When La3NiN in Pnma, #62 is calculated with DFT (PBEsol), the magnetic moment per atom is 0.00 Bohr magnetons per atom.

We ran r²SCAN+rVV10 on Ca2AuN in Cmcm, #63 and found that its magnetic moment per atom is 0.00 Bohr magnetons per atom.

We ran r²SCAN+rVV10 on HgIn2Sn2 in P21/m and found that its magnetic moment per atom is 0.00 Bohr magnetons per atom.

We ran r²SCAN+U on goethite (FeO(OH)) in Pnma, #62 and found that its magnetic moment per atom is 0.00 Bohr magnetons per atom.

We ran r2SCAN meta-GGA on NaAgSe in Pnma, #62 and found that its magnetic moment per atom is 0.00 Bohr magnetons per atom.

When Zn2(NH2)F3 in P2_1/m, #11 is calculated with r²SCAN+rVV10, the magnetic moment per atom is 0.00 Bohr magnetons per atom.

We ran r2SCAN meta-GGA on RbNbO3 in C2/m, #12 and found that its magnetic moment per atom is 0.00 Bohr magnetons per atom.

We ran r2SCAN meta-GGA on MgTa2C3 in Immm, #71 and found that its magnetic moment per atom is 0.00 Bohr magnetons per atom.